Calculated properties

LaPdZn11 (P-1), In atom occupying a Zn lattice site (next to 1 Pd and 9 Zn), 1 out of 22
functional: vdW-DF
density of electronic states g(E) within roughly 0.4 eV on either side of the Fermi level: 0.315 states/eV per atom

MoPt2 (Cmcm)
functional: r2SCAN+SOC
density of electronic states g(E) within roughly 0.4 eV on either side of the Fermi level: 0.564 states/eV per atom